LDA predicts that tetragonal dihafnium silicide (Hf$_2$Si) [I4/mcm] has a lattice constant a of 6.456 Å, a lattice constant c of 5.111 Å, a density of 12.01 g/cm³, a mean distance to the nearest neighbour of 2.686 Å and a shortest distance between two atoms of 2.555 Å. When it is measured, a = 6.48, c = 5.21 Å (tetragonal) and the density is 11.49 g/cm³ (Al2Cu type).
PBE+D3(BJ) gives $\mathrm{P_{S}}$ in 2H-molybdenum disulphide [P6$_3$/mmc] (6.25% P) a lattice constant a of 3.158 Å, a lattice constant c of 11.86 Å, a mean distance from the doped site to its 3 nearest neighbours of 2.410 Å and a change in volume per atom of -1.120 %.
GGA-PBE predicts that fluorite calcium fluoride has a lattice constant a of 5.514 Å, a density of 3.093 g/cm³, a mean distance to the nearest neighbour of 2.388 Å and a mean distance from Ca to its 8 nearest neighbours of 2.388 Å. In the lab, it shows a = 5.463 Å and a density of 3.179 g/cm³ (single crystal, 298 K).
GGA-PBEsol gives C11b niobium disilicide a lattice constant a of 3.256 Å and a lattice constant c of 8.205 Å.